delafossite CuScO2 in R-3m
functional: r2SCAN+rVV10
field-gradient asymmetry (Vxx − Vyy)/Vzz at the Sc nucleus: 0.00
absolute value of CQ for ⁴⁵Sc: 19.90 MHz

Cu2ScSi2 in I4/mmm, tetragonal
functional: r2SCAN+rVV10
field-gradient asymmetry (Vxx − Vyy)/Vzz at the Sc nucleus: 0.00
absolute value of CQ for ⁴⁵Sc: 5.79 MHz